Computed values

slab model of the orthorhombic Pbcn Hf0.5Zr0.5O2 (101) surface (free-standing, 3 cation layers), Miller indices referred to a 4.9 × 5.7 × 5.2 Å cell, alternating Hf and Zr planes, clean surface by r2SCAN+rVV10 (remark: not checked against measurements; the film left that phase as it relaxed, and what it became depends on the search) => effective coordination number (ECoN) of cation layer 1 from the higher-vacuum-level surface 5.4, effective coordination number (ECoN) of cation layer 2 from the higher-vacuum-level surface 5.5, effective coordination number (ECoN) of cation layer 3 from the higher-vacuum-level surface 4.1
free-standing (110) slab of monoclinic (P21/c) ZrO2 with 5 cation layers, clean slab by r2SCAN+rVV10 (remark: not checked against measurements) => effective coordination number (ECoN) of cation layer 1 from the higher-vacuum-level surface 4.5, effective coordination number (ECoN) of cation layer 2 from the higher-vacuum-level surface 6.7, effective coordination number (ECoN) of cation layer 3 from the higher-vacuum-level surface 6.7, effective coordination number (ECoN) of cation layer 4 from the higher-vacuum-level surface 6.4, effective coordination number (ECoN) of cation layer 5 from the higher-vacuum-level surface 5.3